{"compound": "ferberite (FeWO4)", "space_group": "P2/c", "system": "+1.5% biaxial strain in the (001) plane", "method": "DFT (r2SCAN)", "optical reflectivity at a wavelength of 589 nm [%]": 14.55, "real refractive index (589 nm)": 2.219, "extinction coefficient k at 589 nm": 0.160, "real refractive index (193 nm)": 1.774, "extinction coefficient k at 193 nm": 1.141, "experiment": "unstrained FeWO4 (ferberite, P2/c): refractive index = 2.4 (at 671 nm)"}
{"compound": "Mo-Ir-Co compound Mo₂IrCo₅", "space_group": "Amm2", "system": "+0.75% shear, axes [010] and [100]", "method": "DFT-PBEsol", "optical reflectivity at a wavelength of 589 nm [%]": 65.92, "real refractive index (589 nm)": 4.656, "extinction coefficient k at 589 nm": 4.760, "real refractive index (193 nm)": 1.017, "extinction coefficient k at 193 nm": 2.089}